Computed values

hybrid DFT (HSE06) predicts that B1 Ni1 O5 Sb1 [C2/c, monoclinic] has a calculated Eg (direct) of 4.64 eV and a calculated electronic band gap Eg with SOC included of 4.62 eV. r2SCAN+rVV10 gives C14H16CuN8O10 [P-1] an elastic stiffness constant C24 of -3.8 GPa, an elastic stiffness constant C25 of 0.1 GPa, an elastic stiffness constant C26 of -1.2 GPa, an elastic stiffness constant C34 of 6.3 GPa, an elastic stiffness constant C35 of 2.8 GPa and an elastic stiffness constant C36 of -13.4 GPa. DFT (r2SCAN) predicts that Pd1 Sn2 Y3 [Pnma, orthorhombic] has an Y 4d electron count per atom (filled states) of 1.9, an occupied Y 4d band centre relative to EF of -2.03 eV, a Pd 4d electron count per atom (filled states) of 9.3, an occupied Pd 4d band centre relative to EF of -3.61 eV, a Sn 5s electron count per atom (filled states) of 1.3 and an occupied Sn 5s band centre relative to EF of -7.68 eV. DFT (r2SCAN) gives Au2 Cs2 K2 O1 [C2/m, monoclinic] an energy above the ground-state hull of 65 meV per atom, a cohesive energy per atom of 2.46 eV/atom, a ρ_calc of 5.07 g/cm3 and a formation energy with SOC of -0.607 eV/atom.